compound; space group; case; theory; surface energy γ [J m⁻²]
BaCaBi3; Pnna; (101) surface; r2SCAN+rVV10; 0.54